Computed values

InGaZnO₄ in a low-density amorphous state at 5.53 g/cm³, O atom (neighbours In at 2.04 Å (which has 5 O), In at 2.10 Å (5 O), In at 2.15 Å (6 O); 3.01 Å from the defect) at an O vacancy holding one H (charge 0; as H on metal; the missing O was bonded to 1 In and 2 Zn; nearest metals Zn at 1.3 Å, Zn at 2.1 Å, In at 2.1 Å, Ga at 3.1 Å and Zn at 3.7 Å) by HSE06 on r2SCAN geometries (remark: not checked against measurements; a learned potential made the glass; it may ionize in a larger cell; this form is never the stable one in HSE06) -> ¹⁷O isotropic hyperfine coupling constant -55.1 MHz, ¹⁷O hyperfine principal value (smallest in magnitude) -40.4 MHz, intermediate-magnitude principal value of the ¹⁷O hyperfine tensor -40.9 MHz, largest-magnitude principal value of the ¹⁷O hyperfine tensor -83.9 MHz